First-principles data

Formula, Method, Work of separation [J/m²], Shortest distance across [Å], Interface dipole [eV]
SnO(001) with a Tb2O2Te(102) overlayer, r²SCAN+rVV10, 0.45, 3.16, -0.48
RbLuSe2(10-14) with a ZnPtF6(01-12) overlayer, r²SCAN+rVV10, 0.55, 2.13, 2.10